orthorhombic MgRuGa [Cmcm, orthorhombic] by r2SCAN-L → density of states within about 0.2 eV of the Fermi level 0.444 states/eV per atom